Simulation summary

Compound, System, Theory, Remark, Result
gaseous SiEt3Cl, name: chlorotriethylsilane, binary-encounter-Bethe (BEB) theory on Hartree-Fock orbitals with an ωB97M-V threshold, not checked against measurements, total cross section for ionization by electron impact at 10 eV 0.0225 Å²; total cross section for ionization by electron impact at 12 eV 0.596 Å²; total cross section for ionization by electron impact at 15 eV 2.49 Å²; total cross section for ionization by electron impact at 20 eV 7.66 Å²; total cross section for ionization by electron impact at 30 eV 15.2 Å²; total cross section for ionization by electron impact at 50 eV 21.4 Å²
amorphous In-Ga oxide (In:Ga = 3:1), "In atom (bonded to 5 O; to 6 O without the defect; 3.92 Å from the defect) at interstitial H (charge -1; as a hydroxyl; nearest metals In at 2.6 Å, In at 2.6 Å, In at 2.7 Å, Ga at 2.8 Å and Ga at 2.9 Å)", r2SCAN meta-GGA, "not checked against measurements; a learned potential made the glass; it may ionize in a larger cell; metals trap two of the electrons, and in HSE06 such forms are almost never as stable as charge +1; without the cell's charged background, about 0.2 eV higher per unit of positive charge; with the core hole its sign may differ", "In 1s BE shift (initial state only) vs. mean In BE of the defect-free film 0.12 eV; In 1s BE shift (initial state only, same atom, defective minus pristine) -0.01 eV"
"HfO2(-111) (monoclinic, hydroxylated, terminal OH 2.3/nm², bridging OH 2.3/nm²)", "band of the bend of OH bonded to two Hf (the lower in wavenumber of 2 such; one mode per cell) at the reacting site before the step O-H* + SiMe3Cl → O-SiMe3* + HCl, A_cell = 1.3 nm²", rev-vdW-DF2, such values missed their lab check in r2SCAN+rVV10, harmonic frequency 947 1/cm
"thermal ALD of Mo on Mo(110) from Mo(PF3)6, then HCOOH", "doses: 10 Pa for 2 s then 100 Pa for 10 s, with 5 s purges", a mean-field microkinetic model on rev-vdW-DF2 (worse than guessing on published processes), "this model missed its lab check; saturation is unsure, as dense layers rebuild the surface; no growth of Mo, with solid MoO2 favoured; that may be false, as this functional puts deposition too far uphill", net Mo GPC at 100 °C 0.00 atoms/nm²; net Mo GPC at 300 °C 0.00 atoms/nm²; net Mo GPC at 400 °C 0.00 atoms/nm²
antipolar orthorhombic (Pbca) Hf0.5Zr0.5O2 with Si on 6.25% of the cation sites, "clamped to the polar phase's (111) plane at -3% biaxial strain, in its own lowest orientation, one quasi-random Hf15Zr15Si2O64 cell", DFT (PBEsol), not checked against measurements, shortest pseudocubic lattice parameter 4.949 Å; intermediate edge length of the pseudocubic cell 5.003 Å; longest pseudocubic lattice parameter 5.157 Å
aqueous cleavage of the Si-O bond of SiF3-OAs(OH)2 (a cluster model of arsenic-doped oxide) by acid hydrolysis with H3O⁺, "1 M etchant, 3 more waters treated explicitly, associative channel", B3LYP-D4/C-PCM, "this method missed its lab check; probably too high, as the hydronium must stay beside the bond", Gibbs free energy increase at 25 °C between the two points that define the ωB97M-V barrier 43.5 kJ mol⁻¹
an adlayer of TaCp on Si-terminated TaSi2(10-12), 1.53 nm² cell, rev-vdW-DF2, the surface itself rearranges, WF at 2.0 per nm² 3.85 eV; average Bader charge per adsorbate at a coverage of 2.0 nm⁻² 0.60 e; WF at 2.6 per nm² 3.84 eV; average Bader charge per adsorbate at a coverage of 2.6 nm⁻² 0.55 e; WF at 3.3 per nm² 3.77 eV; average Bader charge per adsorbate at a coverage of 3.3 nm⁻² 0.49 e
gaseous Ru(CO)2(NH3), name: amminedicarbonylruthenium, ωB97X-D3(BJ), -, E_ZPE 1.515 eV